Calculations on the fragmentation of the adsorbed Al(acac)Cl complex into surface-bound AlCl and acac species on IrAl(110) terminated by a layer of aluminum and iridium atoms (acac: acetylacetonate) with harmonic transition-state theory on rev-vdW-DF2 (remark: this method missed its lab check on barriers; DFT didn't follow the whole path) yield a 200 °C forward rate constant, log10(k/s⁻¹) of -0.8, a 300 °C forward rate constant, log10(k/s⁻¹) of 1.8, a 400 °C forward rate constant, log10(k/s⁻¹) of 3.7 and a log₁₀(k_−1/s⁻¹), reverse step, per site with θ = 1 for each reacting adsorbate, T = 300 °C of 8.4.

Calculations on a trivalent carbon defect bonded to three silicon atoms near the interface of SiO₂ on the polar faces of 4H-SiC (0.8 Å into the 4H-SiC from interface 2, the C face, (000-1), of 4H-SiC against SiO2, total charge 0, reaction: C• + H2O → C-OH + H) with RPBE (remark: one path at one site in one model; not checked against measurements) yield a forward barrier height of 2.21 eV, an ETS − EFS of 0.72 eV and a ΔE = E_final − E_initial of 1.49 eV.

With optB86b-vdW on r²SCAN geometries, we obtain for a Si dopant on a Ta site in tantalum nitride (Ta₄N₅) (space group I4/m, No. 87) (remark: not checked against measurements) a dissolution energy of Si with elemental bulk Si and Ta as reference states of 2.72 eV.

Calculations on an individual ruthenium adatom on a two-monolayer pseudomorphic zinc film on Cu(111) with r²SCAN+rVV10 (remark: this method missed its lab check on metal adatoms; probably depends on the cell's size; functionals disagree on its spin; the added element's arrangement is assumed; one such structure, met by chance) yield an E_ads relative to the isolated atom, incorporated or surface-restructured configuration of -3.697 eV.

With r²SCAN, we obtain for V_O defect in the interface region of SiO₂ on GaN(11̄00) (site with 1 Ga and 1 Si neighbors in amorphous SiO₂, 0.7 Å away from interface 2) (remark: one site in one model; not converged with the cell's size; the same calculation in HSE06 missed its lab check) an ε(+2/0) − E_VBM, GaN of 0.92 eV.

Calculations on the surface reaction CCHCHCC_ads → CCHCHC_ads + C_ads over Ir(211) with non-spin-polarized r²SCAN+rVV10//rev-vdW-DF2 in VASP (remark: the same calculation in rev-vdW-DF2 missed its lab check; these minima needn't be the lowest) yield an activation barrier of the forward step, referenced to the local minimum just before the saddle point of 1.001 eV and a reverse barrier height measured from the first local minimum past the saddle point of 0.091 eV.

Calculations on the CHCCHCHCHC/Pt(111) adsorption system with rev-vdW-DF2 yield a net Bader charge of the adsorbate of -0.18 e, an adsorption-induced work function change at a coverage of one adsorbate per 1.29 nm² of -0.90 eV and an ω_max of the adsorbate (harmonic) of 3087 cm⁻¹.

Calculations on Lu-doped wurtzite GaN with Lu on 8.33% of cation sites ((0001) monodomain film, in-plane biaxial strain -3%, a single quasi-random Ga₄₄Lu₄N₄₈ configuration) with r²SCAN+rVV10 (remark: this method missed its lab check) yield a d33,f along the film normal of 1.22 pm/V.

With RPBE//r²SCAN+rVV10, we obtain for the etch step *NbF4 + *F → NbF5(g) (the Nb is an adatom, and takes F from the terrace) on Nb(110) with a terrace F coverage of 3.3 nm⁻² (periodic surface cell, 1.23 nm² in area) (remark: not checked against measurements) an energy change of reaction through to fully separated products of 1.88 eV, an E_rxn to the adsorbed product state of 0.85 eV and a product desorption energy of 1.03 eV.

With r²SCAN + spin-orbit coupling, we obtain for LaNi4B (space group P6/mmm) (r2SCAN structure) a product of bulk resistivity and electron mean free path for current along a, with constant mean free path of 30.7 ×10⁻¹⁶ Ω m², a resistivity–mean free path product for transport along c, constant-λ approximation of 8.82 ×10⁻¹⁶ Ω m² and a resistivity × mean free path (constant MFP, based on direction-averaged conductivity) of 16.8 ×10⁻¹⁶ Ω m².

Calculations on the MoHCl₃/Mo(110) adsorption system with RPBE//rev-vdW-DF2 (remark: the same calculation in rev-vdW-DF2 missed its lab check; some starts fell apart, so it may be short-lived) yield a formation energy relative to Mo(s), HCl(g) and H₂(g) of -3.59 eV.

With RPBE on r²SCAN geometries, we obtain for the coherent twin boundary with (101̄1) as the twin plane in Zn (space group P6₃/mmc, No. 194) (laterally displaced from the ideal structure) (remark: not checked against measurements) a planar fault energy of 159 mJ/m².

Calculations on the reaction Ru(C6H6)(chd) → Ru(C6H6)* + chd (Ru(C6H6)(chd) = (benzene)(1,3-cyclohexadiene)ruthenium) at a full inhibitor layer of acetic acid (bound by AcOH + NH2* → C2H3O2* + NH3; 4.3 per nm²), less one molecule per cell, on amorphous Si₃N₄ with 4.3 NH₂ and 4.3 NH per 100 Å² of surface (supercell area 1.16 nm², p_gas = 10 Pa) with transition-state theory on optB88-vdW//r²SCAN+rVV10 (remark: not checked against measurements; from a constrained structure, not a true saddle; its edge-sharing tetrahedra may be unusually reactive; one patch of a glass that a learned potential made; the constraint may raise the top; the slab has a lower form; with estimated vibrations) yield a decadic logarithm of the rate coefficient in s⁻¹ for reaction out of the adsorbed state at 250 °C of -18.4.

Calculations on vacancy-compensated Gd-doped Pca2₁ Hf₀.₅Zr₀.₅O₂, Gd on 6.25% of cation sites and vacancies on 1.56% of O sites (stress-free, one SQS (Hf₁₅Zr₁₅Gd₂O₆₃), homogeneous switching, polar layers become spacers and spacers become polar) with r²SCAN (remark: not checked against measurements) yield a transition-state energy for polarization switching, relative to the initial polar state of 48.1 meV per formula unit, a total energy change on polarization reversal with the dopant configuration frozen of 17.7 meV per formula unit and a spontaneous polarization Ps (half the switched charge along c) of 46.2 μC/cm².

Calculations on a C dopant on an O site paired with an O-site vacancy in m-HfO₂ (ground-state configuration in each charge state) with DD-r²SCAN (remark: not checked against measurements) yield a relaxation volume ΔV_rel of the -1 charge state, Fermi energy at the valence band edge of 6.8 Å³ and a trace of the relaxation volume tensor for q = -1, EF at the CBM of 5.6 Å³.

With optB88-vdW//r²SCAN+rVV10, we obtain for the reaction Ru(dmpd)2 → C14H21Ru* + H* (by C-H scission; Ru(dmpd)2 = bis(2,4-dimethylpentadienyl)ruthenium) on model native oxide of Mo: a-MoO₃, 4.1 OH nm⁻² (1.46 nm² of surface per supercell) (remark: r2SCAN+rVV10 missed its lab check on barriers; a structure isn't fully relaxed; from a constrained structure, not a true saddle; includes a surface proton's move; its electronic state is in doubt; one patch of a glass that a learned potential made) an activation energy from the adsorbed state of 1.85 eV.